Calculated properties

## Hg₃AsClI₂ in No. 6
r2SCAN results
density: 6.818 g/cc
⟨d_NN⟩: 2.649 Å
length of lattice vector a: 6.895 Å
unit-cell parameter b: 4.666 Å
lattice parameter c: 7.418 Å
interaxial angle β in the conventional cell: 99.63 °

## CuNiAgHf in No. 47
r2SCAN results
density: 11.30 g/cc
⟨d_NN⟩: 2.625 Å
length of lattice vector a: 3.084 Å
unit-cell parameter b: 4.250 Å
lattice parameter c: 4.582 Å
⟨d⟩ from the Ag site to its 12 NNs: 2.831 Å

## RuTiTe in No. 216
r2SCAN results
density: 8.069 g/cc
⟨d_NN⟩: 2.644 Å
length of lattice vector a: 6.106 Å
⟨d⟩ from the Ti site to its 4 NNs: 2.644 Å

## FeKCsGeTe₄ in No. 23
r2SCAN results
density: 4.705 g/cc
⟨d_NN⟩: 2.881 Å
length of lattice vector a: 7.203 Å
unit-cell parameter b: 8.866 Å
lattice parameter c: 8.962 Å
average bond length from K to its 10 closest atoms: 3.781 Å

## Mg₄SSe₃ in No. 221, -1.6% uniaxial strain along [110]
r2SCAN results
density: 3.897 g/cc
⟨d_NN⟩: 2.683 Å
d_min(Mg–first shell): 2.683 Å
maximum first-shell Mg–neighbour separation r_max: 2.710 Å
mean transverse strain ε_trans: 0.344 %

## Nb3Sn2S5Se5 in P3m1
r²SCAN+D3(BJ) results
density: 5.350 g/cc
⟨d_NN⟩: 2.565 Å
length of lattice vector a: 3.566 Å
lattice parameter c: 30.20 Å
⟨d⟩ from the Nb site to its 6 NNs: 2.562 Å

## Li4OCl2 in I4/mmm
r2SCAN results
density: 2.062 g/cc
⟨d_NN⟩: 2.077 Å
length of lattice vector a: 3.806 Å
lattice parameter c: 12.75 Å
⟨d⟩ from the Cl site to its 9 NNs: 2.689 Å

## ZnZrSc₂N in No. 123
r2SCAN results
density: 5.100 g/cc
⟨d_NN⟩: 2.372 Å
length of lattice vector a: 4.364 Å
lattice parameter c: 4.453 Å
⟨d⟩ from the Zr site to its 2 NNs: 2.226 Å

## Fe₂Nb₅Ta in No. 139
PBEsol results
density: 9.968 g/cc
⟨d_NN⟩: 2.708 Å
length of lattice vector a: 4.475 Å
lattice parameter c: 12.60 Å
⟨d⟩ from the Fe site to its 8 NNs: 2.684 Å

## Ca2AgAu in Amm2
r2SCAN results
density: 6.176 g/cc
⟨d_NN⟩: 3.002 Å
length of lattice vector a: 4.603 Å
unit-cell parameter b: 4.035 Å
lattice parameter c: 11.15 Å
⟨d⟩ from the Ag site to its 9 NNs: 3.085 Å

## NiCu4In in P6/mmm
r2SCAN results
density: 9.191 g/cc
⟨d_NN⟩: 2.460 Å
average bond length from Ni to its 14 closest atoms: 2.663 Å

## InAlSb2 in P3m1
PBEsol results
density: 5.021 g/cc
⟨d_NN⟩: 2.711 Å
length of lattice vector a: 4.470 Å
lattice parameter c: 7.366 Å
⟨d⟩ from the Al site to its 4 NNs: 2.702 Å

## In₃ZnBa₂ in No. 8
r2SCAN results
density: 6.102 g/cc
⟨d_NN⟩: 3.124 Å
length of lattice vector a: 12.04 Å
unit-cell parameter b: 5.128 Å
lattice parameter c: 8.522 Å
interaxial angle β in the conventional cell: 134.9 °

## SnHfPd₆ in No. 225
r2SCAN results
density: 12.22 g/cc
⟨d_NN⟩: 2.822 Å
length of lattice vector a: 7.981 Å
average bond length from Sn to its 12 closest atoms: 2.822 Å
average bond length from Hf to its 12 closest atoms: 2.822 Å

## Al₇P₂As₂Sb₃ in No. 160
r2SCAN results
density: 3.655 g/cc
⟨d_NN⟩: 2.476 Å
length of lattice vector a: 4.122 Å
lattice parameter c: 70.94 Å
⟨d⟩ from the Al site to its 4 NNs: 2.530 Å

## MnCo2Ni2 in C2/m
PBEsol results
density: 9.178 g/cc
⟨d_NN⟩: 2.428 Å
length of lattice vector a: 7.702 Å
unit-cell parameter b: 3.490 Å
lattice parameter c: 5.473 Å
interaxial angle β in the conventional cell: 134.5 °